One impact of a neutral 50 eV Ar atom on bare (-111)-oriented monoclinic HfO2 surface (incident 55° off normal, on a line 1.49 Å from O 0.6 Å below the top and 0.70 Å from Hf 0.9 Å below the top, slab at 0 K, depth measured down from the highest host atom, negative above it) was studied in r²SCAN molecular dynamics (remark: one trajectory, not a mean), where its distance from the impinging particle to its closest neighbor after 105.8 fs of simulation time equals 3.62 Å. BeSe in F-43m (in tension along [111], other stresses relaxed) was studied in r2SCAN, where its σ_true (tension, ε = 1%) equals 1.60 GPa, its σ_true (tension, ε = 2.5%) equals 3.87 GPa, its σ_true (tension, ε = 5%) equals 7.29 GPa, its σ_true (tension, ε = 7.5%) equals 10.1 GPa, its σ_true (tension, ε = 10%) equals 12.0 GPa and its σ_true (tension, ε = 12.5%) equals 12.7 GPa.